Computed values

Compound  Symmetry  Case  measured  Functional  E<sub>form</sub> [eV per atom]
Co<sub>2</sub>ZnAl<sub>4</sub>  I4/mmm, tetragonal  -  -  DFT (r2SCAN)  -0.20
HfTaCN  P4/mmm, tetragonal  -  -  DFT (r2SCAN)  -1.24
VRuP  P-62m  -  -  DFT (r2SCAN)  -0.77
Ti5SiSb2  I4/mcm  -  -  DFT (r2SCAN)  -0.70
Ca<sub>3</sub>Ni<sub>5</sub>Ga  P-1, triclinic  no spin  -  DFT (r2SCAN)  -0.23
YCuTeS  P21/c  -  -  r²SCAN+D4  -1.36
CsCoF<sub>3</sub>  R-3m, rhombohedral  -  -  DFT (r2SCAN)  -2.58
Cu<sub>3</sub>VTe<sub>2</sub>Se<sub>2</sub>  Cmm2, orthorhombic  -  -  DFT (r2SCAN)  -0.44
TaZnCN  P6<sub>3</sub>mc, hexagonal  -  -  r²SCAN+rVV10  -0.38
La<sub>3</sub>LuGe<sub>3</sub>  R3c, rhombohedral  -  -  DFT (r2SCAN)  -0.93
KBS<sub>2</sub>O<sub>8</sub>  P1, triclinic  -  -  hybrid DFT (HSE06)  -1.70
Ag<sub>2</sub>Se  Im-3m, cubic  -  Ag2Se (P212121): formation enthalpy = -38 kJ/mol (298 K)  DFT-PBE  0.04
KRhF<sub>4</sub>  C2/c, monoclinic  -  -  DFT (r2SCAN)  -2.27
Rb<sub>2</sub>AuInI<sub>6</sub>  C2/m, monoclinic  -  -  r²SCAN+rVV10  -0.91
MnCo2Ge2  I4/mmm  -  -  DFT-PBE  0.05
HgSb<sub>2</sub>O<sub>6</sub>  P-31m, trigonal  -  -  hybrid DFT (HSE06)  -1.14
Ag<sub>3</sub>VS<sub>4</sub>  P-43m, cubic  -  -  DFT-PBEsol  -0.39
simmonsite Na<sub>2</sub>LiAlF<sub>6</sub>  -  -  -  r²SCAN+rVV10  -3.49
Bi2Zn3Te6  P31m  -  -  r²SCAN+D4  -0.35
HfNb<sub>3</sub>Ge  I4/mmm, tetragonal  -  -  DFT (r2SCAN)  -0.35
Ba3Ca3TlBi2F  Amm2  -  -  r²SCAN+rVV10  -1.39
NaW<sub>2</sub>O<sub>6</sub>  Immm, orthorhombic  -  -  r²SCAN+U  -2.22
ScMgAl<sub>2</sub>  Fm-3m, cubic  -  -  DFT (r2SCAN)  -0.18
CaTiNi2Sb2  P-4m2  -  -  DFT-PBE  -0.62
Cs4BSe2I3  P2/m  -  -  DFT (r2SCAN)  -1.35
Y<sub>2</sub>MgS<sub>2</sub>F<sub>4</sub>  I4mm, tetragonal  -  -  DFT (r2SCAN)  -3.38
Re  Pm-3n, cubic  no spin  -  DFT-PBE  0.17
LaWN<sub>3</sub>  C2/c, monoclinic  -  -  DFT (r2SCAN)  -1.09
BaMgTi<sub>2</sub>O<sub>6</sub>  R3, rhombohedral  -  -  DFT (r2SCAN)  -3.19
Lu<sub>5</sub>Ga<sub>3</sub>O<sub>12</sub>  P-1, triclinic  -  -  hybrid DFT (HSE06)  -2.97
SrZnSbH  P6<sub>3</sub>mc, hexagonal  -  -  hybrid DFT (HSE06)  -0.69
LuOsGe  P-62m, hexagonal  -  -  DFT (r2SCAN)  -0.43